DFT results

HISS run on H atom in an interstitial position near the boundary between monoclinic HfO2(001) and amorphous SiO2, 4.7 Å into the monoclinic HfO2 from interface 1, bonded to 1 O at charge +1, bonded to 3 Hf at charge -1 (remark: one site in one model; shallow levels aren't counted) finished: stable charge with the Fermi level at the VBM of monoclinic HfO2 = 1 e, stable charge with the Fermi level at the CBM of monoclinic HfO2 = -1 e